Computed values

- Ge3Si7 (R3m), +2% biaxial strain in the (0001) plane: PET-OMAD-S (machine-learned potential) ΔE vs. the undeformed cell 8.928 meV/atom, mean in-plane stress σ∥ (positive = tensile) 3.355 GPa
- Sc2CS (P3m1, #156), (0001) plane strained biaxially by -1.5%: PET-OMat-S (machine-learned potential) ΔE vs. the undeformed cell 3.114 meV/atom, mean in-plane stress σ∥ (positive = tensile) -1.679 GPa
- tungsten niobium telluride (WNbTe4), 2D sheet, biaxially strained in plane by -1%: CHGNet 0.3.0 (machine-learned potential) ΔE vs. the undeformed cell 0.806 meV/atom, mean normal membrane stress (tension positive) -0.331 N/m
- Pb5S3Se2 (R-3m, #166), (0001) plane strained biaxially by +4.5%: RPBE ΔE vs. the undeformed cell 25.21 meV/atom, mean in-plane stress σ∥ (positive = tensile) 2.971 GPa